Simulation summary

1. Ruddlesden-Popper Sr2TiO4 (I4/mmm), electrons: HSE06 + spin-orbit coupling Seebeck coefficient at 900 K (doping 1e+18 per cm³) -634 μV/K, Seebeck coefficient at 900 K (doping 1e+19 per cm³) -436 μV/K, Seebeck coefficient at 900 K (doping 1e+20 per cm³) -238 μV/K, Seebeck coefficient at 900 K (doping 1e+21 per cm³) -61 μV/K
2. Cu2HgSiTe3Se (Cm): r2SCAN+rVV10 (remark: may be too low, without LO-TO splitting) highest phonon frequency 386 cm-1